SCAN+rVV10 gives Tl4GeBi2S [I-42m] a mean atomic volume of 34 Å³/atom.
LDA predicts that CaAg₃Al₂ [Cmmm] has a mean atomic volume of 18 Å³/atom.